With MACE-MPA-0 (machine-learned potential), we obtain for PbSnPd$_4$Sc$_4$ in P4/mbm a transverse speed of sound in a polycrystal of 2.116 km/s and an elastic Debye temperature of 261.3 K.
With HSE06, we obtain for HfNb$_2$Pb$_3$O$_9$ in P$\bar{3}$m1 a calculated band gap of 0.00 eV.
With PBEsol, we obtain for TiO$_2$(B) a calculated band gap of 2.79 eV. Measurements on it find a band gap of 3.0 eV (TiO2 (B), n-type).
With r2SCAN, we obtain for GaVS$_2$ in R$\bar{3}$m a volume of 17.9 Å³ per atom.
Calculations on AuSr$_2$P in R3m with HSE06 yield a calculated band gap of 1.06 eV.
With DD-RSH-CAM, we obtain for PtS$_2$ in P2$_1$/c a calculated smallest direct gap of 2.596 eV.
With r2SCAN, we obtain for Au$_4$Hf in I4/mmm a density of states within about 0.2 eV of the Fermi level of 0.355 states/eV per atom.
With r2SCAN, we obtain for NbRb$_2$Br$_6$ in Fm$\bar{3}$m a bulk modulus of 14 GPa.